DFT results

We ran DFT-PBEsol on the solute Au on the (111) surface of Ni (Fm-3m) (unreconstructed, with the A step (close-packed, with a square microfacet), on the vicinal (557) surface with terraces 12.0 Å wide, one Au per 7.3 Å of step, with Au in place of a top-layer Ni atom in the terrace's middle) and found that its magnetic moment on the Au atom is 0.0 μB.